{"compound": "free-standing Hf0.5Zr0.5O2 slab (parent phase: polar orthorhombic Pca21, orientation: (110), cation layers: 8)", "system": "polar c axis, layer-by-layer Hf/Zr ordering, 3 adsorbed HF per face per 37 Å² surface unit cell", "method": "r2SCAN+rVV10", "remark": "not checked against measurements", "spacing between cation layers 1 and 2 (counted from the surface, mean of both faces) [Å]": 1.625, "spacing between cation layers 2 and 3 (counted from the surface, mean of both faces) [Å]": 2.024, "spacing between cation layers 3 and 4 (counted from the surface, mean of both faces) [Å]": 1.612, "spacing between cation layers 4 and 5 (counted from the surface, mean of both faces) [Å]": 2.034}